{"compound": "trigonal Ga₃PAs₂", "space_group": "P3m1", "method": "GW (G0W0 from LDA)", "computed smallest direct gap [eV]": 1.230}